Q: What does r2SCAN+rVV10 give for P-3m1 Mg(OH)2(0001) on Pm-3m RuAl(110) (remark: an idealized interface; this method failed its lab check)?
A: The inverse interface capacitance 1/Ci (ions relaxed) is -9.1 m²/F and the additional equivalent oxide thickness (EOT) including ionic relaxation is -3.1 Å.

Task: estimate the r2SCAN+rVV10 result for an Al2O3(100) [C2/m]/WC(10-10) [P-6m2] stack (remark: an idealized interface; this method failed its lab check).
Answer: inverse interface capacitance 1/Ci (ions relaxed) -1.0 m²/F and additional equivalent oxide thickness (EOT) including ionic relaxation -0.3 Å

Task: estimate the r2SCAN+rVV10 result for an AlF3(01-12) [R-3c]/TiC(100) [Fm-3m] stack (remark: an idealized interface; this method failed its lab check).
Answer: inverse interface capacitance 1/Ci (ions relaxed) 3.2 m²/F and additional equivalent oxide thickness (EOT) including ionic relaxation 1.1 Å

Q: What does r2SCAN+rVV10 give for a ZrO2(001) [P42/nmc]/Ni(100) [Fm-3m] stack (remark: an idealized interface; this method failed its lab check)?
A: The inverse interface capacitance 1/Ci (ions relaxed) is 1.1 m²/F and the additional equivalent oxide thickness (EOT) including ionic relaxation is 0.4 Å.

Q: What does r2SCAN+rVV10 give for a ZrO2(100) [P42/nmc] (distorted by relaxation)/IrO2(100) [P42/mnm] stack (remark: it rests on a soft mode; an idealized interface; this method failed its lab check)?
A: The inverse interface capacitance 1/Ci (ions relaxed) is 1.3 m²/F and the additional equivalent oxide thickness (EOT) including ionic relaxation is 0.4 Å.

Q: What does r2SCAN+rVV10 give for a LaAlO3(01-12) [R-3c] (distorted by relaxation)/SrRuO3(010) [Pnma] stack (remark: an idealized interface; this method failed its lab check)?
A: The inverse interface capacitance 1/Ci (ions relaxed) is 1.7 m²/F and the additional equivalent oxide thickness (EOT) including ionic relaxation is 0.6 Å.

Q: What does r2SCAN+rVV10 give for a LaOF(001) [P4/nmm]/Al(100) [Fm-3m] stack (remark: an idealized interface; this method failed its lab check)?
A: The inverse interface capacitance 1/Ci (ions relaxed) is 1.1 m²/F and the additional equivalent oxide thickness (EOT) including ionic relaxation is 0.4 Å.

Task: estimate the r2SCAN+rVV10 result for a MgF2(101) [P42/mnm]/Fe(110) [Im-3m] stack (remark: an idealized interface; this method failed its lab check).
Answer: inverse interface capacitance 1/Ci (ions relaxed) -2.3 m²/F and additional equivalent oxide thickness (EOT) including ionic relaxation -0.8 Å